Simulation summary

## indium zinc oxide (amorphous, 1 In per 2 Zn), Zn atom (bonded to 5 O; 2.98 Å from the defect) at interstitial H (charge +1; as a hydroxyl; nearest metals Zn at 2.5 Å, Zn at 2.6 Å, In at 2.6 Å, In at 2.6 Å and Zn at 2.8 Å)
DFT (r2SCAN) results
remark: such values missed their lab check; a learned potential made the glass
⁶⁷Zn C_Q: -15.9 MHz
electric-field-gradient (EFG) asymmetry η: 0.33

## indium zinc oxide (amorphous, 1 In per 3 Zn), Zn atom (bonded to 3 O; to 4 O without the defect; 2.33 Å from the defect) at an O vacancy holding one H (charge +1; as H on metal; the missing O was bonded to 1 In and 3 Zn; nearest metals Zn at 1.9 Å, In at 2.1 Å, Zn at 2.3 Å, Zn at 2.8 Å and Zn at 3.2 Å)
DFT (r2SCAN) results
remark: such values missed their lab check; a learned potential made the glass
⁶⁷Zn C_Q: 51.9 MHz
electric-field-gradient (EFG) asymmetry η: 0.55

## a-In–Ga–Zn–O with cation ratio In:Ga:Zn = 1:1:2, Zn atom (bonded to 4 O at 1.95 to 2.05 Å) (the lower in coupling of 2 such), defect-free, quenched sample 1
HSE06 on r²SCAN geometries results
remark: such values missed their lab check; a learned potential made the glass
⁶⁷Zn C_Q: -18.7 MHz

## amorphous Ga-Zn oxide (Ga:Zn = 1:5), Zn atom (bonded to 4 O; 4.00 Å from the defect) at an O vacancy (charge 0; the missing O was bonded to 1 Ga and 3 Zn; nearest metals Zn at 1.3 Å, Zn at 1.6 Å, Zn at 1.8 Å, Ga at 2.3 Å and Zn at 3.3 Å)
LAK on r²SCAN geometries results
remark: such values missed their lab check; a learned potential made the glass
⁶⁷Zn C_Q: -26.4 MHz

## InGaZnO₄ quenched into the amorphous state at 270 K ps⁻¹, Zn atom (with a share of the trapped electrons; neighbours O at 1.91 and 1.93 Å; nearest metal In at 2.61 Å; 1.48 Å from the defect) at an O vacancy holding one H (charge -1; as H on metal; the missing O was bonded to 2 In and 1 Ga; nearest metals Zn at 1.5 Å, In at 1.9 Å, Zn at 2.1 Å, Zn at 2.6 Å and Ga at 3.0 Å)
HSE06 on r²SCAN geometries results
remark: such values missed their lab check; a learned potential made the glass; metals trap two of the electrons, and in HSE06 such forms are almost never as stable as charge +1; includes a lasting rearrangement of the glass
⁶⁷Zn C_Q: 44.3 MHz
electric-field-gradient (EFG) asymmetry η: 0.27

## gallium zinc oxide (amorphous, 1 Ga per 2 Zn), Zn atom (bonded to 4 O; 2.59 Å from the defect) at an O vacancy (charge 0; the missing O was bonded to 2 Ga and 2 Zn; nearest metals Ga at 1.6 Å, Ga at 1.7 Å, Zn at 2.6 Å, Zn at 2.8 Å and Zn at 3.3 Å)
HSE06 on r²SCAN geometries results
remark: such values missed their lab check; a learned potential made the glass; includes a lasting rearrangement of the glass
⁶⁷Zn C_Q: 28.3 MHz

## amorphous In-Ga-Zn oxide (In:Ga:Zn = 5:1:6), Zn atom (bonded to 4 O; 3.53 Å from the defect) at an O vacancy holding one H (charge -1; as H on metal; the missing O was bonded to 1 In, 1 Ga and 1 Zn; nearest metals Ga at 1.8 Å, Zn at 2.1 Å, In at 2.7 Å, In at 3.0 Å and Zn at 3.0 Å)
LAK on r²SCAN geometries results
remark: such values missed their lab check; a learned potential made the glass; it may ionize in a larger cell; metals trap two of the electrons, and in HSE06 such forms are almost never as stable as charge +1; includes a lasting rearrangement of the glass
⁶⁷Zn C_Q: 14.8 MHz

## indium zinc oxide (amorphous, 1 In per 5 Zn), Zn atom (bonded to 4 O at 1.95 to 2.06 Å), defect-free, quenched sample 2
r²SCAN with semicore states results
remark: such values missed their lab check; a learned potential made the glass
⁶⁷Zn C_Q: 9.9 MHz